HSE06 + spin-orbit coupling predicts that CaCd2Sb2 (P-3m1) has a undoped Seebeck coefficient with scattering by density of states (300 K) of 275 μV/K, a undoped Seebeck coefficient with scattering by density of states (600 K) of 114 μV/K and a undoped Seebeck coefficient with scattering by density of states (900 K) of 74 μV/K.
r²SCAN and r²SCAN+rVV10 gives Sn₄Se₃S (Pm, no. 6) (remark: signs depend on the cell's orientation) a Pockels coefficient (r42) of 0.58 pm/V, a Pockels coefficient (r51) of 0.48 pm/V, a Pockels coefficient (r23) of 0.41 pm/V and a Pockels coefficient (r53) of -0.29 pm/V.
r²SCAN gives the O 1s core level of ZnMg₃O₄ (Cm, no. 8) (reference: IrO2, in space group 136) a binding energy from the valence band top of 528.29 eV, a binding energy shift of -1.71 eV, an initial state part of the shift of -3.94 eV and a screening part of the shift of 2.23 eV.
HSE06 + spin-orbit coupling gives electrons as charge carriers in NbP (I4₁md, no. 109) a Seebeck coefficient at 300 K (doping 1e+18 per cm³) of -20 μV/K, a Seebeck coefficient at 300 K (doping 1e+19 per cm³) of -27 μV/K, a Seebeck coefficient at 300 K (doping 1e+20 per cm³) of -61 μV/K and a Seebeck coefficient at 300 K (doping 1e+21 per cm³) of -43 μV/K.